Simulation summary

orthorhombic Nb3 Ru4 Ti1 [Cmmm] by PBEsol (remark: doubtful: it includes the strain energy of another functional's geometry) -> enthalpy of formation -0.33 eV per atom
SrCaRu2O6 [P4/mmm], at 8 GPa by PBEsol -> spin polarization near E_F 9.66 %
Ru₂Hg₂O₇ pyrochlore by PBE -> DOS within ~0.4 eV of E_F 0.680 states/eV per atom
orthorhombic Ti1 W1 [Cmmm], (010) plane strained biaxially by -0.8% by EAM (force field) -> mean atomic volume 16.6 Å³ per atom
LuTaO4 [P21] by MACE-MPA-0 (machine-learned potential) -> lowest optical-branch frequency at the BZ center (negative for an imaginary mode) 98.73 cm^-1
wurtzite ZnSe, (0001) plane strained biaxially by +2% by PBE -> strain-induced change in total energy 6.292 meV atom⁻¹, mean in-plane normal stress in the tension-positive convention 2.205 GPa
tetragonal Co1 Ga5 In5 La2 [I4̄m2], (100) plane strained biaxially by +0.5% by PBE -> lattice constant c 30.17 Å, crystallographic density D_x 6.715 g/cm^3, mean nearest-neighbour distance 2.781 Å, shortest In nearest-neighbour distance 2.800 Å, distance from In to its farthest first-shell neighbor 3.213 Å, out-of-plane strain normal to (100) -0.390 %
hexagonal C2 Mo1 Si1 [P6₃mc], (0001) plane strained biaxially by +1% by PBEsol -> out-of-plane strain normal to (0001) -0.547 %